First-principles data

Formula  Symmetry  Functional  Remark  E_mix (ref. Bi2OS2 and Y2OS2, both Ibam) [meV per atom]
Y3BiO2S4  Cm  DFT (r2SCAN)  doubtful: the cell and its end members may not have kept one structure  9.640